Nd2SiO4Se (space group Pbcm); r²SCAN; silicon electric field gradient (V_zz) 2.15 ×10²¹ V/m²; asymmetry parameter η of the Si EFG tensor 0.13; selenium electric field gradient (V_zz) 3.32 ×10²¹ V/m²; asymmetry parameter η of the Se EFG tensor 0.45
V2CuF12 (space group P-1); r2SCAN+U+rVV10; copper electric field gradient (V_zz) -25.5 ×10²¹ V/m²; asymmetry parameter η of the Cu EFG tensor 0.24; Cu quadrupolar coupling constant C_Q (absolute value) 135 MHz; highest NQR transition frequency for Cu 68.4 MHz; vanadium electric field gradient (V_zz) -3.39 ×10²¹ V/m²; asymmetry parameter η of the V EFG tensor 0.32
Ga3NiCo2Hf3 (space group P-62m); r²SCAN; gallium electric field gradient (V_zz) 4.44 ×10²¹ V/m²; asymmetry parameter η of the Ga EFG tensor 0.70; Ga quadrupolar coupling constant C_Q (absolute value) 18.4 MHz; highest NQR transition frequency for Ga 9.90 MHz
Zn5Co2Ti4 (space group P2/m); r²SCAN; cobalt electric field gradient (V_zz) 5.90 ×10²¹ V/m²; asymmetry parameter η of the Co EFG tensor 0.38; Co quadrupolar coupling constant C_Q (absolute value) 59.9 MHz; highest NQR transition frequency for Co 12.6 MHz
ZnMo5Ta6 (space group Immm); r²SCAN; zinc electric field gradient (V_zz) 0.63 ×10²¹ V/m²; asymmetry parameter η of the Zn EFG tensor 0.36; Zn quadrupolar coupling constant C_Q (absolute value) 1.84 MHz; highest NQR transition frequency for Zn 0.540 MHz
U2CrBa3O9 (space group Cm); r2SCAN+U; chromium electric field gradient (V_zz) 0.089 ×10²¹ V/m²; asymmetry parameter η of the Cr EFG tensor 0.95; Cr quadrupolar coupling constant C_Q (absolute value) 0.324 MHz; highest NQR transition frequency for Cr 0.184 MHz
CuLi2NaS2 (space group Ibam); r²SCAN; sulfur electric field gradient (V_zz) 5.06 ×10²¹ V/m²; asymmetry parameter η of the S EFG tensor 0.15; S quadrupolar coupling constant C_Q (absolute value) 8.48 MHz; highest NQR transition frequency for S 4.26 MHz
SrRu2Al2B (space group P4/mmm); r²SCAN; boron electric field gradient (V_zz) 1.84 ×10²¹ V/m²; asymmetry parameter η of the B EFG tensor 0.00; B quadrupolar coupling constant C_Q (absolute value) 1.81 MHz; highest NQR transition frequency for B 0.904 MHz